We ran r2SCAN+SOC on the (110) surface of UAs (space group Pm-3m) (12.2 Å film) and found that its net moment is 1.43 μB per atom.